Calculated properties

When NaMoTl2F6 (space group Fm-3m) (+1% biaxial strain in the (111) plane) is calculated with DFT-LDA, the calculated E_gap is 0.4 eV.